Relaxed structures from a DFT study of Sr on Hf's site next to a vacancy of O in HfO2 (P21/c)

They can include metastable forms and reference structures, such as a clean host or a free molecule. Learned potentials proposed many of the starting structures, and made any amorphous part.

A periodic cell (Hf47O95Sr, charge +2), relaxed in HSE06:
143
Lattice="-4.2489 10.3633 -5.2169 4.2489 10.3633 5.2169 11.0918 -5.1816 -5.2374" pbc="T T T"
Sr 7.919 5.134 -9.095
O 6.157 6.559 -7.842
O 6.541 3.714 -7.696
O 6.676 9.069 -7.728
O 8.482 0.871 -7.028
O 3.358 6.032 -7.033
O 8.654 6.051 -6.953
O 8.493 11.288 -7.038
Hf 5.104 4.973 -6.761
Hf 5.056 10.126 -6.78
Hf 7.286 2.356 -6.318
Hf 2.231 7.559 -6.348
Hf 7.222 7.6 -6.299
O 9.013 3.585 -6.174
O 9.025 8.595 -6.076
O 9.023 -1.72 -6.039
O 3.911 3.465 -6.012
O 3.919 8.626 -6.031
O -1.394 8.914 -5.693
O 10.835 -3.858 -5.445
O 10.841 1.289 -5.364
O 0.612 6.436 -5.355
O 5.753 1.243 -5.337
O 5.716 6.427 -5.292
O 10.918 6.454 -5.259
O 0.631 11.625 -5.318
O 5.701 11.588 -5.35
O 10.882 11.559 -5.328
O 10.981 14.088 -5.343
O 1.102 9.078 -5.15
O 6.239 3.922 -5.112
O 6.212 9.078 -5.123
O 8.056 6.872 -4.468
O 8.019 12.047 -4.474
O 8.069 1.746 -4.437
O 2.902 6.904 -4.423
O 2.923 12.085 -4.409
O -2.129 12.249 -4.415
Hf -0.344 7.797 -4.229
Hf 9.822 -2.435 -4.139
Hf 4.671 2.797 -4.148
Hf 9.769 2.804 -4.148
Hf 4.627 7.969 -4.121
Hf 9.748 7.984 -4.129
Hf -0.452 13.216 -4.137
Hf 4.643 13.173 -4.14
Hf 9.685 13.102 -4.048
Hf 6.888 0.205 -3.705
Hf 11.995 0.216 -3.717
Hf 1.818 5.339 -3.679
Hf 6.872 5.392 -3.705
Hf 12.018 5.421 -3.659
Hf 1.744 10.594 -3.722
Hf 6.844 10.556 -3.697
Hf 11.984 10.561 -3.696
Hf 6.876 15.757 -3.71
O 8.619 4.326 -3.453
O 8.598 -0.892 -3.436
O 3.514 4.298 -3.406
O 3.421 9.476 -3.416
O 8.559 9.456 -3.415
O 8.553 14.644 -3.41
O 3.466 14.679 -3.408
O 5.304 1.323 -2.72
O 10.397 1.342 -2.748
O 0.246 6.475 -2.722
O 5.311 6.524 -2.713
O 10.416 6.526 -2.712
O 10.398 11.63 -2.728
O 0.128 11.681 -2.688
O 5.287 11.688 -2.741
O 5.308 16.878 -2.725
O 0.388 9.03 -2.629
O 5.79 -1.329 -2.512
O 0.685 3.843 -2.5
O 5.818 3.843 -2.506
O 10.903 3.837 -2.515
O 5.754 9.035 -2.512
O 10.899 9.033 -2.506
O 0.693 14.23 -2.47
O 5.78 14.199 -2.522
O 7.629 11.252 -1.858
O 2.522 0.916 -1.828
O 7.614 0.869 -1.826
O 2.54 6.049 -1.807
O 7.625 6.067 -1.825
O 12.719 6.058 -1.811
O 2.424 11.196 -1.802
O 2.541 16.491 -1.77
Hf 4.233 15.315 -1.561
Hf 4.212 -0.194 -1.514
Hf -0.9 4.952 -1.512
Hf 4.278 4.978 -1.516
Hf 9.333 4.98 -1.539
Hf 9.326 10.137 -1.529
Hf 4.201 10.162 -1.531
Hf -0.899 15.324 -1.514
Hf -0.696 10.2 -1.332
Hf 11.444 2.316 -1.123
Hf 1.379 2.414 -1.056
Hf 6.446 2.384 -1.097
Hf 1.353 7.506 -1.088
Hf 6.439 7.564 -1.086
Hf 11.552 7.579 -1.069
Hf 6.459 12.739 -1.101
Hf 1.356 12.785 -1.058
Hf 1.276 17.938 -1.079
O 3.097 3.511 -0.818
O 8.173 3.452 -0.82
O 13.116 3.623 -0.817
O 3.01 8.658 -0.82
O 8.127 8.677 -0.774
O 3.064 13.826 -0.816
O 9.987 6.431 -0.112
O 4.874 6.46 -0.098
O 4.88 11.635 -0.139
O 10.478 3.907 0.088
O 0.246 3.963 0.115
O 5.405 3.958 0.108
O 0.286 9.105 0.131
O 5.334 9.119 0.089
O 10.46 9.098 0.104
O 0.23 14.259 0.133
O 5.376 14.301 0.093
O 2.067 6.908 0.772
O 7.191 6.888 0.787
O 12.315 6.891 0.797
O 7.219 12.044 0.766
O 2.106 12.102 0.825
O 2.012 17.422 0.918
Hf 3.795 7.999 1.075
Hf 8.901 7.98 1.087
Hf 3.821 13.18 1.081
Hf 6.006 5.422 1.534
Hf 6.025 10.577 1.509
O 2.651 4.391 1.801
O 2.622 9.498 1.808
O 2.642 14.718 1.777
O 7.682 9.408 1.905
O 4.468 11.694 2.448
O 4.441 6.541 2.516
O 4.96 9.048 2.698
Hf 3.399 10.261 3.633

A periodic cell (Hf47O95Sr), relaxed in HSE06:
143
Lattice="-4.2489 10.3633 -5.2169 4.2489 10.3633 5.2169 11.0918 -5.1816 -5.2374" pbc="T T T"
Sr 7.907 5.209 -9
O 6.111 6.557 -7.861
O 6.532 3.706 -7.692
O 6.696 9.042 -7.733
O 8.485 11.256 -7.051
O 8.472 0.841 -7.023
O 3.352 6.018 -7.03
O 8.582 6.047 -6.879
Hf 5.114 4.965 -6.771
Hf 5.104 10.134 -6.771
Hf 7.299 2.358 -6.325
Hf 7.307 7.525 -6.325
Hf 2.246 7.557 -6.346
O 9.051 3.457 -6.133
O 9.017 -1.719 -6.041
O 3.906 3.463 -6.014
O 3.929 8.629 -6.042
O 9.029 8.656 -6.022
O -1.334 8.867 -5.749
O 10.809 -3.869 -5.443
O 10.846 1.269 -5.362
O 5.746 1.251 -5.338
O 0.627 6.433 -5.349
O 5.735 6.425 -5.303
O 10.9 6.473 -5.254
O 0.627 11.617 -5.324
O 5.709 11.611 -5.347
O 10.892 11.572 -5.345
O 6.236 3.92 -5.11
O 1.13 9.08 -5.146
O 6.213 9.099 -5.12
O -2.114 12.248 -4.465
O 8.052 1.737 -4.416
O 2.92 6.902 -4.431
O 8.031 6.933 -4.389
O 8.023 12.048 -4.449
O 2.913 12.084 -4.411
Hf 4.673 2.798 -4.152
Hf 9.762 2.803 -4.162
Hf -0.339 7.812 -4.229
Hf 9.713 13.148 -4.152
Hf -0.455 13.217 -4.151
Hf 4.647 13.162 -4.152
Hf 9.819 -2.441 -4.14
Hf 4.651 7.981 -4.14
Hf 9.746 8.009 -4.118
Hf 6.902 0.199 -3.701
Hf 11.987 0.209 -3.712
Hf 1.816 5.352 -3.679
Hf 6.872 5.401 -3.71
Hf 12.01 5.416 -3.659
Hf 1.728 10.595 -3.709
Hf 6.849 10.568 -3.711
Hf 11.984 10.57 -3.699
Hf 6.876 15.753 -3.715
O 8.611 4.338 -3.467
O 8.612 -0.888 -3.432
O 3.514 4.312 -3.418
O 3.413 9.466 -3.412
O 8.566 9.487 -3.401
O 3.47 14.679 -3.415
O 8.565 14.664 -3.429
O 10.412 1.338 -2.755
O 10.404 11.631 -2.753
O 5.312 1.321 -2.724
O 0.248 6.49 -2.719
O 5.309 6.528 -2.721
O 10.407 6.527 -2.709
O 0.151 11.711 -2.687
O 5.282 11.686 -2.741
O 5.307 16.877 -2.729
O 0.3 9.078 -2.648
O 5.79 -1.337 -2.514
O 0.687 3.846 -2.503
O 5.809 3.841 -2.509
O 10.882 3.849 -2.527
O 5.754 9.032 -2.511
O 10.9 9.03 -2.508
O 0.699 14.242 -2.472
O 5.781 14.192 -2.52
O 2.529 0.902 -1.835
O 7.619 0.852 -1.811
O 7.606 6.045 -1.805
O 2.533 6.072 -1.81
O 12.717 6.062 -1.815
O 2.445 11.207 -1.808
O 7.61 11.239 -1.831
O 2.545 16.478 -1.772
Hf 4.23 15.311 -1.56
Hf 4.223 -0.201 -1.525
Hf -0.9 4.942 -1.513
Hf 4.265 4.982 -1.522
Hf 9.33 4.975 -1.542
Hf 4.201 10.157 -1.537
Hf 9.331 10.157 -1.536
Hf -0.902 15.33 -1.514
Hf -0.839 10.265 -1.325
Hf 1.355 2.386 -1.07
Hf 6.447 2.373 -1.102
Hf 11.527 2.378 -1.112
Hf 1.32 7.533 -1.079
Hf 6.441 7.564 -1.091
Hf 11.554 7.568 -1.08
Hf 6.456 12.737 -1.097
Hf 1.346 12.779 -1.066
Hf 1.283 17.959 -1.071
O 8.16 3.445 -0.832
O 3.09 3.514 -0.844
O 13.151 3.511 -0.812
O 2.994 8.669 -0.816
O 8.137 8.667 -0.788
O 3.066 13.818 -0.82
O 9.979 6.437 -0.118
O 4.872 6.46 -0.104
O 4.878 11.629 -0.136
O 0.078 19.315 -0.036
O 0.244 3.948 0.108
O 10.44 3.925 0.096
O 5.399 3.958 0.103
O 0.266 9.124 0.122
O 5.327 9.115 0.089
O 10.461 9.107 0.103
O 0.254 14.271 0.135
O 5.371 14.298 0.099
O 2.059 6.909 0.766
O 7.187 6.898 0.79
O 12.294 6.904 0.8
O 2.103 12.091 0.812
O 7.206 12.057 0.782
O 2.042 17.398 0.915
Hf 3.785 7.997 1.076
Hf 8.904 7.982 1.079
Hf 3.817 13.166 1.089
Hf 6.007 5.421 1.537
Hf 6.005 10.58 1.519
O 2.654 4.38 1.796
O 2.609 9.483 1.817
O 2.643 14.706 1.78
O 7.687 9.418 1.883
O 4.448 6.546 2.505
O 4.459 11.685 2.458
O 4.942 9.04 2.695
Hf 3.347 10.147 3.706

A periodic cell (Hf47O95Sr, charge -1, net moment 1 μB), relaxed in HSE06:
143
Lattice="-4.2489 10.3633 -5.2169 4.2489 10.3633 5.2169 11.0918 -5.1816 -5.2374" pbc="T T T"
Sr 7.912 5.21 -8.99
O 6.091 6.561 -7.861
O 6.517 3.704 -7.69
O 6.693 9.04 -7.739
O 8.463 0.839 -7.027
O 3.334 6.024 -7.022
O 8.478 11.247 -7.043
O 8.568 6.046 -6.856
Hf 5.106 4.971 -6.775
Hf 5.099 10.126 -6.771
Hf 7.291 2.355 -6.329
Hf 7.313 7.513 -6.331
Hf 2.208 7.551 -6.32
O 9.051 3.428 -6.109
O 9.007 -1.714 -6.038
O 3.904 3.461 -6.022
O 3.911 8.631 -6.037
O 9.027 8.654 -6.031
O -1.289 8.77 -5.869
O 10.793 -3.861 -5.458
O 10.851 1.266 -5.355
O 5.738 1.251 -5.344
O 5.731 6.423 -5.305
O 0.606 6.453 -5.33
O 10.888 6.452 -5.303
O 0.632 11.625 -5.338
O 5.71 11.61 -5.349
O 10.868 11.568 -5.347
O 6.232 3.922 -5.112
O 1.106 9.105 -5.112
O 6.21 9.102 -5.126
O -2.135 12.274 -4.462
O 8.044 1.729 -4.416
O 2.918 6.914 -4.42
O 8.017 6.947 -4.375
O 2.921 12.093 -4.418
O 8.019 12.06 -4.444
Hf 4.662 2.81 -4.152
Hf 9.761 2.801 -4.161
Hf -0.454 13.205 -4.16
Hf 9.718 13.152 -4.159
Hf 9.815 -2.439 -4.143
Hf -0.394 7.933 -4.128
Hf 4.655 7.985 -4.146
Hf 9.751 7.996 -4.137
Hf 4.647 13.167 -4.148
Hf 6.894 0.202 -3.7
Hf 11.99 0.213 -3.715
Hf 1.78 5.38 -3.69
Hf 6.871 5.402 -3.712
Hf 11.994 5.41 -3.688
Hf 1.749 10.592 -3.7
Hf 6.855 10.567 -3.715
Hf 11.984 10.573 -3.712
Hf 6.868 15.758 -3.71
O 8.601 4.331 -3.46
O 8.605 -0.891 -3.43
O 3.501 4.331 -3.436
O 3.462 9.493 -3.423
O 8.578 9.493 -3.418
O 3.476 14.684 -3.42
O 8.558 14.671 -3.434
O 10.409 1.333 -2.752
O 10.402 11.629 -2.758
O 5.311 1.329 -2.732
O 0.208 6.495 -2.715
O 5.308 6.531 -2.723
O 10.402 6.517 -2.728
O 0.182 11.699 -2.713
O 5.297 11.694 -2.742
O 5.294 16.882 -2.727
O 5.783 -1.337 -2.499
O 5.798 3.846 -2.515
O 10.878 3.845 -2.524
O 0.679 3.852 -2.505
O 0.604 9.016 -2.523
O 5.776 9.03 -2.512
O 10.896 9.017 -2.513
O 0.692 14.229 -2.484
O 5.777 14.201 -2.512
O 2.511 0.884 -1.819
O 7.617 0.853 -1.812
O 7.6 6.036 -1.8
O 2.518 6.067 -1.815
O 12.708 6.059 -1.827
O 2.486 11.227 -1.81
O 7.609 11.232 -1.824
O 2.521 16.441 -1.784
Hf 4.215 -0.205 -1.521
Hf -0.903 4.95 -1.513
Hf 4.251 4.985 -1.535
Hf 9.329 4.972 -1.543
Hf 4.216 10.155 -1.538
Hf 9.333 10.151 -1.543
Hf -0.901 15.326 -1.521
Hf 4.222 15.328 -1.539
Hf -0.847 10.189 -1.42
Hf 1.344 2.389 -1.074
Hf 6.444 2.375 -1.106
Hf 11.525 2.374 -1.112
Hf 1.329 7.548 -1.084
Hf 6.441 7.562 -1.093
Hf 11.555 7.563 -1.087
Hf 6.453 12.742 -1.099
Hf 1.335 12.759 -1.077
Hf 1.293 17.944 -1.077
O 3.092 3.502 -0.862
O 8.162 3.445 -0.834
O 13.15 3.511 -0.817
O 8.15 8.649 -0.805
O 3.033 8.657 -0.812
O 3.058 13.821 -0.816
O 9.976 6.438 -0.122
O 4.872 6.457 -0.11
O 4.88 11.629 -0.138
O 0.085 19.314 -0.047
O 10.439 3.928 0.098
O 0.239 3.951 0.104
O 5.395 3.956 0.094
O 0.253 9.112 0.128
O 5.35 9.117 0.088
O 10.46 9.108 0.105
O 0.254 14.268 0.124
O 5.363 14.301 0.101
O 2.066 6.918 0.793
O 7.181 6.907 0.798
O 12.288 6.904 0.797
O 2.092 12.085 0.806
O 7.194 12.077 0.79
O 2.038 17.364 0.884
Hf 3.791 7.998 1.078
Hf 8.901 7.988 1.078
Hf 3.804 13.168 1.084
Hf 6.006 5.411 1.531
Hf 6.004 10.583 1.515
O 2.657 4.384 1.785
O 2.608 9.49 1.807
O 7.71 9.46 1.841
O 2.629 14.69 1.789
O 4.447 6.54 2.501
O 4.454 11.689 2.452
O 4.941 9.04 2.684
Hf 3.344 10.147 3.697

A periodic cell (Hf47O95Sr, charge -2), relaxed in HSE06:
143
Lattice="-4.2489 10.3633 -5.2169 4.2489 10.3633 5.2169 11.0918 -5.1816 -5.2374" pbc="T T T"
Sr 7.912 5.217 -8.996
O 6.076 6.568 -7.861
O 6.507 3.704 -7.689
O 6.694 9.039 -7.742
O 8.46 0.84 -7.028
O 3.335 6.029 -7.027
O 8.477 11.245 -7.039
O 8.556 6.046 -6.855
Hf 5.102 4.974 -6.777
Hf 5.095 10.117 -6.768
Hf 7.288 2.353 -6.33
Hf 2.186 7.539 -6.303
Hf 7.316 7.506 -6.336
O 9.035 3.42 -6.067
O 9.004 -1.707 -6.039
O 3.905 3.458 -6.026
O 3.909 8.629 -6.032
O 9.029 8.652 -6.038
O -1.273 8.728 -5.904
O 10.782 -3.853 -5.472
O 0.662 6.395 -5.353
O 5.736 1.249 -5.347
O 10.852 1.262 -5.347
O 5.735 6.421 -5.305
O 10.894 6.455 -5.318
O 0.634 11.631 -5.342
O 5.712 11.607 -5.348
O 10.856 11.568 -5.349
O 6.23 3.922 -5.11
O 1.094 9.101 -5.096
O 6.214 9.104 -5.128
O -2.154 12.305 -4.456
O 8.041 1.719 -4.411
O 2.934 6.916 -4.41
O 8.016 6.948 -4.372
O 2.923 12.09 -4.42
O 8.019 12.063 -4.441
Hf 9.762 2.801 -4.155
Hf 9.762 7.981 -4.152
Hf -0.452 13.199 -4.158
Hf 9.722 13.155 -4.162
Hf 9.815 -2.437 -4.147
Hf 4.658 2.816 -4.149
Hf 4.656 7.989 -4.148
Hf 4.643 13.163 -4.146
Hf -0.473 8.053 -4.047
Hf 6.889 0.201 -3.696
Hf 11.991 0.214 -3.714
Hf 1.756 5.4 -3.705
Hf 6.871 5.402 -3.711
Hf 11.983 5.405 -3.714
Hf 1.737 10.584 -3.69
Hf 6.862 10.563 -3.715
Hf 11.986 10.575 -3.719
Hf 6.866 15.761 -3.71
O 8.601 -0.896 -3.426
O 3.496 4.338 -3.447
O 8.593 4.324 -3.447
O 3.484 9.508 -3.43
O 8.587 9.492 -3.426
O 3.482 14.683 -3.43
O 8.556 14.672 -3.438
O 10.402 11.627 -2.761
O 5.311 1.331 -2.732
O 10.409 1.329 -2.746
O 0.192 6.518 -2.714
O 5.312 6.531 -2.722
O 10.399 6.507 -2.736
O 0.217 11.732 -2.713
O 5.309 11.695 -2.741
O 5.293 16.883 -2.741
O 5.779 -1.339 -2.488
O 5.795 3.847 -2.515
O 10.877 3.842 -2.522
O 0.675 3.86 -2.504
O 0.741 9.011 -2.473
O 5.79 9.028 -2.511
O 10.897 9.008 -2.516
O 0.694 14.239 -2.485
O 5.781 14.201 -2.508
O 2.504 0.874 -1.805
O 7.617 0.85 -1.81
O 7.601 6.032 -1.796
O 2.514 6.061 -1.819
O 12.705 6.058 -1.841
O 2.511 11.235 -1.808
O 7.614 11.225 -1.822
O 2.521 16.427 -1.79
Hf 4.211 -0.213 -1.503
Hf -0.899 4.961 -1.516
Hf 4.243 4.986 -1.544
Hf 9.33 4.968 -1.541
Hf -0.88 10.122 -1.494
Hf 9.337 10.145 -1.548
Hf 4.221 10.151 -1.54
Hf -0.897 15.325 -1.522
Hf 4.229 15.325 -1.527
Hf 1.342 2.395 -1.076
Hf 6.443 2.373 -1.104
Hf 11.523 2.371 -1.111
Hf 1.34 7.548 -1.079
Hf 6.442 7.56 -1.092
Hf 11.561 7.558 -1.095
Hf 1.328 12.744 -1.083
Hf 6.452 12.739 -1.096
Hf 1.302 17.934 -1.077
O 3.098 3.492 -0.875
O 8.164 3.441 -0.835
O 13.146 3.513 -0.819
O 3.063 8.643 -0.808
O 8.156 8.642 -0.809
O 3.058 13.821 -0.812
O 9.979 6.439 -0.129
O 4.876 6.451 -0.111
O 4.887 11.617 -0.136
O 0.083 19.312 -0.056
O 10.438 3.926 0.1
O 0.237 3.955 0.101
O 5.395 3.953 0.092
O 0.253 9.094 0.13
O 5.369 9.112 0.092
O 10.461 9.106 0.107
O 0.257 14.274 0.119
O 5.368 14.267 0.111
O 2.077 6.914 0.807
O 7.182 6.91 0.8
O 12.29 6.9 0.789
O 2.099 12.072 0.8
O 7.198 12.074 0.794
O 2.031 17.346 0.869
Hf 3.799 7.997 1.081
Hf 8.902 7.99 1.081
Hf 3.801 13.166 1.082
Hf 6.011 5.404 1.531
Hf 6.008 10.579 1.516
O 2.662 4.388 1.781
O 2.609 9.49 1.8
O 7.718 9.468 1.837
O 2.624 14.683 1.792
O 4.459 11.691 2.45
O 4.452 6.539 2.502
O 4.943 9.04 2.681
Hf 3.341 10.147 3.689
